Simulation summary

DD-r²SCAN gives the W_Hf–V_Hf center in monoclinic HfO₂ (spin-polarized, total moment 0 μB at charge state -2 and 1 μB at charge state -3) (remark: such barriers missed their lab check, and real ones can be far lower) a classical capture barrier from the configuration-coordinate curves (electron capture at charge -2) of 0.54 eV and a Marcus capture barrier (electron capture at charge -2) of 0.41 eV. HISS gives Au_Si in zinc-blende SiC (spin-polarized, total moment 1 μB at charge state +2 and 2 μB at charge state +1) (remark: such barriers missed their lab check, and real ones can be far lower) a classical capture barrier from the configuration-coordinate curves (hole capture at charge +1) of 0.01 eV and a Marcus capture barrier (hole capture at charge +1) of 0.01 eV. hybrid DFT (HSE06) gives the Ge_Si–Sn_Si center in alpha-quartz SiO₂ in P3₂21, No. 154 (spin-polarized, total moment 0 μB at charge state 0 and 1 μB at charge state -1) (remark: the same atoms are lower as another defect; one vibration describes it poorly; such barriers missed their lab check, and real ones can be far lower) a classical capture barrier from the configuration-coordinate curves (electron capture at charge 0) of 0.03 eV and a Marcus capture barrier (electron capture at charge 0) of 0.00 eV. hybrid DFT (HSE06) gives As_O in c-In₂O₃ (spin-polarized, total moment 1 μB at charge state +2 and 0 μB at charge state +1) (remark: it has rearranged away from the named sites; one charge is never the lowest (negative U); the host also self-traps holes; such barriers missed their lab check, and real ones can be far lower) a classical capture barrier from the configuration-coordinate curves (hole capture at charge +1) of 0.23 eV and a Marcus capture barrier (hole capture at charge +1) of 0.17 eV. hybrid DFT (HSE06) gives the Ge_Ga–Mn_Ga center in GaN (spin-polarized, total moment 4 μB at charge state +1 and 5 μB at charge state 0) (remark: from an extrapolated curve; such barriers missed their lab check, and real ones can be far lower) a classical capture barrier from the configuration-coordinate curves (hole capture at charge 0) of 0.14 eV.